First-principles data

second transition state in the aqueous cleavage of the Si-F bond of Si(SiH3)3-F (a cluster model of silicon after a halogen's etch) by water, 6 further explicit waters, in pure water, associative path; at this point: Si-F breaks and H transfer | B3LYP-D4/C-PCM | d(Si–F) for the bond to the leaving group 1.900 Å | magnitude of the imaginary vibrational frequency 460 1/cm
first transition state in the aqueous cleavage of the Si-F bond of Si(SiH3)3-F (a cluster model of silicon after a halogen's etch) by NH3, 3 further explicit waters, etchant at 1 mol/L, associative path; at this point: Si-N forms | B3LYP-D4/C-PCM | d(Si–F) for the bond to the leaving group 1.665 Å | magnitude of the imaginary vibrational frequency 39 1/cm | d(Si–N) of the forming bond 3.420 Å | angle between the forming bond and the leaving-group bond 166 deg
second transition state in the aqueous cleavage of the Si-F bond of SiF3-F by NH3, 3 further explicit waters, etchant at 1 mol/L, associative path; at this point: 2 H transfers | B3LYP-D4/C-PCM | d(Si–F) for the bond to the leaving group 1.674 Å | magnitude of the imaginary vibrational frequency 686 1/cm
the transition state of the gas-phase ligand exchange MoO2F2 + SiH2Cl2 → MoO2ClF + SiH2ClF, singlet path | ωB97X-D3(BJ) | bond-forming Si···F distance 1.79 Å | MBO(Si···F) for the bond being formed 0.62
product complex for the gas-phase ligand-exchange reaction HfF4 + SiH2Cl2 → HfHF3 + SiHCl2F, singlet | ωB97X-D3(BJ) | Si-F bond distance (bond that forms during the reaction) 1.63 Å | Mayer bond order of the Si–F bond formed in the reaction 0.94
product complex of the gas-phase ligand exchange IrF6 + SiH3N(CH3)2 → Ir(N(CH3)2)F5 + SiH3F, quartet | ωB97X-D3(BJ) | Si-F bond distance (bond that forms during the reaction) 1.62 Å | Mayer bond order of the Si–F bond formed in the reaction 0.98
first transition state in the aqueous cleavage of the Si-F bond of Si(OH)3-F by water, 3 further explicit waters, in pure water, associative path; at this point: Si-O forms and 2 H transfers | B3LYP-D4/C-PCM | d(Si–F) for the bond to the leaving group 1.720 Å | magnitude of the imaginary vibrational frequency 428 1/cm | d(Si–O) of the forming bond 1.784 Å | angle between the forming bond and the leaving-group bond 178 deg
the product complex of the gas-phase ligand exchange IrF6 + SiCl4 → IrClF5 + SiCl3F, quartet | ωB97X-D3(BJ) | Si-F bond distance (bond that forms during the reaction) 1.58 Å | Mayer bond order of the Si–F bond formed in the reaction 1.16
silylation channel of the gas-phase SiF4 + SiH4 reaction leading to SiH3SiF3 + HF | ωB97X-D3(BJ) | first reactant's reacting Si–F bond length 1.57 Å | Mayer bond order in reactant 1 of the Si–F bond involved in the reaction 1.20 | Si Hirshfeld charge (first reactant) 0.69 e | length of the reacting H–Si bond in the second reactant 1.48 Å | Mayer bond index for the H-Si bond that reacts in the second reactant 0.96
gaseous SiF4 | PBE0-D3(BJ) | R(Si-F), central atom-ligand 1.561 Å | intrinsic atomic orbital (IAO) charge of the central Si atom 2.17 e | central-atom Si charge from Bader charge analysis 3.35 e
intermediate in the aqueous cleavage of the Si-F bond of SiH2(SiH3)-F (a cluster model of silicon after a halogen's etch) by water (helped by HF), 3 further explicit waters, etchant at 1 mol/L, associative path; at this point: adduct | B3LYP-D4/C-PCM | d(Si–F) for the bond to the leaving group 1.709 Å | Si–O distance to the incoming group 2.270 Å | angle subtended at the central atom by the added group and the leaving group 175 deg
reactant-side complex (MoOF4 + SiH(OSiH3)3 → MoH(O)F3 + SiF(OSiH3)3, gas phase), singlet; second reactant: a molecular model of a hydride; surface modeled: silica | ωB97X-D3(BJ) | Si-F bond distance (bond that forms during the reaction) 2.95 Å | Mayer bond order of the Si–F bond formed in the reaction 0.00
intermediate in the aqueous cleavage of the Si-F bond of Si(SiH3)3-F (a cluster model of silicon after a halogen's etch) by OH⁻, no further explicit waters, etchant at 1 mol/L, associative path; at this point: adduct | B3LYP-D4/C-PCM | d(Si–F) for the bond to the leaving group 1.791 Å | Si–O distance to the incoming group 1.711 Å | angle subtended at the central atom by the added group and the leaving group 88 deg
gaseous SiF3(NCO)⁻, doublet, anion of: trifluoro(isocyanato)silane | ωB97X-D3(BJ) | distance from the silicon centre to a ligand fluorine atom 1.608 Å | d(Si–N) 1.645 Å | fluorine–silicon–fluorine angle 103 deg | minimum bond angle θ(F–Si–N) 111 deg | largest F–Si–N bond angle 118 deg
gaseous SiF2(SMe)⁺, singlet, cation of: difluoro(methanethiolato)silicon | ωB97X-D3(BJ) | distance from the silicon centre to a ligand fluorine atom 1.540 Å | d(Si–S) 1.997 Å | fluorine–silicon–fluorine angle 115 deg | minimum bond angle θ(F–Si–S) 122 deg | largest F–Si–S bond angle 124 deg
an intermediate of the gas-phase ligand exchange IrF6 + SiH2I2 → IrF5I + SiH2FI, quartet, whose only reacting bonds are the old Ir-F and the new Si-F | ωB97X-D3(BJ) | Si-F bond distance (bond that forms during the reaction) 1.68 Å | Mayer bond order of the Si–F bond formed in the reaction 0.80
the gas-phase ligand exchange RuOF4 + Si2H6 → RuH(O)F3 + SiH3SiH2F | ωB97X-D3(BJ) | Si-F distance (new bond, second product) 1.61 Å | Si–F Mayer bond order in the second product (new bond) 1.06 | Hirshfeld partial charge on Si at the reaction center of the second product 0.33 e
transition state of the gas-phase ligand exchange IrF6 + SiH3N(CH3)2 → Ir(N(CH3)2)F5 + SiH3F, quartet path | ωB97X-D3(BJ) | bond-forming Si···F distance 1.66 Å | MBO(Si···F) for the bond being formed 0.84
entrance-channel complex of the gas-phase HF + c-(NHSiH2NHSiH2) → NH2SiH2NHSiH2F reaction, singlet; second reactant: a molecular model of a silazane ring of two Si; surface modeled: silicon nitride | ωB97X-D3(BJ) | Si-F bond distance (bond that forms during the reaction) 3.57 Å | Mayer bond order of the Si–F bond formed in the reaction 0.03
gaseous SiF3(OMe) | PBE0-D3(BJ) | R(Si-F), central atom-ligand 1.573 Å | R(Si-O), central atom-ligand 1.596 Å | intrinsic atomic orbital (IAO) charge of the central Si atom 2.08 e | central-atom Si charge from Bader charge analysis 3.33 e
metathesis reaction SiF4 + Al(C2H5)3 → SiF3CH2CH3 + Al(C2H5)2F in the gas phase | ωB97X-D3(BJ) | first reactant's reacting Si–F bond length 1.57 Å | Mayer bond order in reactant 1 of the Si–F bond involved in the reaction 1.20 | Si Hirshfeld charge (first reactant) 0.69 e | length of the reacting Al–C bond in the second reactant 1.96 Å | Mayer bond index for the Al-C bond that reacts in the second reactant 1.03 | q_Hirshfeld(Al) in reactant 2 0.57 e
activated complex in the gas-phase reaction between MoOF4 and Si(OH)(OSiH3)3 yielding MoO(OH)F3 and SiF(OSiH3)3, singlet path; second reactant: a molecular model of a lone silanol; surface modeled: silica | ωB97X-D3(BJ) | bond-forming Si···F distance 1.78 Å | MBO(Si···F) for the bond being formed 0.64
gaseous SiFCl2I⁺, doublet, cation of: dichlorofluoroiodosilane | ωB97X-D3(BJ) | d(Si–F) 1.559 Å | smallest silicon–chlorine internuclear separation (central atom to ligand) 1.968 Å | maximum Si–Cl distance (central atom to ligand) 1.979 Å | d(Si–I) 2.545 Å | chlorine–silicon–chlorine angle 118 deg | chlorine–silicon–fluorine angle 114 deg
post-reaction complex in the gas-phase reaction of WF6 with SiH(NH2)3 to give WHF5 and SiF(NH2)3, singlet; second reactant: a molecular model of a hydride on nitride; surface modeled: silicon nitride | ωB97X-D3(BJ) | Si-F bond distance (bond that forms during the reaction) 1.60 Å | Mayer bond order of the Si–F bond formed in the reaction 1.15